With r2SCAN meta-GGA, we obtain for Tb2Co2I [P63/mmc] a mean imaginary dielectric constant ε₂ due to interband transitions at wavelengths of 800 to 2500 nm of 17.
With r2SCAN meta-GGA, we obtain for Ni3RuAl4 [P4/mmm] a mean imaginary dielectric constant ε₂ due to interband transitions at wavelengths of 800 to 2500 nm of 27.
With r2SCAN meta-GGA, we obtain for CaNi4P3 [P4/mmm] a mean imaginary dielectric constant ε₂ due to interband transitions at wavelengths of 800 to 2500 nm of 24.
Calculations on Sc2Ru3Sn [P-3m1] with r2SCAN meta-GGA yield a mean imaginary dielectric constant ε₂ due to interband transitions at wavelengths of 800 to 2500 nm of 23.
With r2SCAN meta-GGA, we obtain for Y3NiGa2Al3 [P-62m] a mean imaginary dielectric constant ε₂ due to interband transitions at wavelengths of 800 to 2500 nm of 28.
Calculations on V9Cu [Cmmm] with r2SCAN meta-GGA yield a mean imaginary dielectric constant ε₂ due to interband transitions at wavelengths of 800 to 2500 nm of 35.
With r2SCAN meta-GGA, we obtain for Ca3Ir2C [C2/c] a mean imaginary dielectric constant ε₂ due to interband transitions at wavelengths of 800 to 2500 nm of 16.
Calculations on Hf3Ru2Cu [P4/mmm] with r2SCAN meta-GGA yield a mean imaginary dielectric constant ε₂ due to interband transitions at wavelengths of 800 to 2500 nm of 26.
Calculations on Pd5Ge2 [C2/c] with r2SCAN meta-GGA yield a mean imaginary dielectric constant ε₂ due to interband transitions at wavelengths of 800 to 2500 nm of 45.
Calculations on LaCoRuB2 [I-4m2] with r2SCAN meta-GGA yield a mean imaginary dielectric constant ε₂ due to interband transitions at wavelengths of 800 to 2500 nm of 22.
With r2SCAN meta-GGA, we obtain for ScFeSi [I4/mmm] a mean imaginary dielectric constant ε₂ due to interband transitions at wavelengths of 800 to 2500 nm of 33.
With r2SCAN meta-GGA, we obtain for Y3AgGa3Ge2 [P-62m] a mean imaginary dielectric constant ε₂ due to interband transitions at wavelengths of 800 to 2500 nm of 39.